{"formula": "K2In2GeSe6", "sg": "No. 9", "xc": "r2SCAN+rVV10", "volumetric mass density [g/cc]": 4.14, "formation energy with respect to competing phases [meV atom⁻¹]": 8, "atomization energy per atom [eV per atom]": 3.36}
{"formula": "ZnBe2F6", "sg": "No. 15", "xc": "HSE06 hybrid DFT", "atomic volume [A^3/atom]": 11.8}
{"formula": "LaHfTaO6(210) surface", "sg": "No. 33", "case": "against: SiC", "xc": "r2SCAN meta-GGA", "remark": "about 0.6 eV more on a face of like energy", "ionisation potential from a semi-local functional [eV]": 6.42, "electron affinity at the semilocal level [eV]": 1.80}
{"formula": "ScAlO3", "sg": "P63/mmc", "observed": "ScAlO3 (perovskite, Pnma): shear modulus = 140 GPa (isotropic aggregate)", "xc": "r2SCAN meta-GGA", "shear modulus μ [GPa]": 112, "Young's modulus (Y) [GPa]": 285}
{"formula": "BaBeO2(110) surface", "sg": "No. 122", "xc": "r2SCAN meta-GGA", "ionization potential (IP) [eV]": 3.60}
{"formula": "KAu2", "sg": "No. 191", "xc": "r2SCAN+rVV10", "magnetic moment [Bohr magnetons per atom]": 0.00}
{"formula": "Cu2SiSe2S", "sg": "No. 36", "xc": "the study of doping limits (r2SCAN, against HSE06's band edges)", "p-type doping limit above the VBM [eV]": -0.51, "upper limit of the Fermi level under n-type doping, measured down from the CBM [eV]": 1.04}
{"formula": "Ba3Sr2(BO3)3Br", "sg": "No. 20", "xc": "r2SCAN+rVV10", "atomic volume [A^3/atom]": 16.2}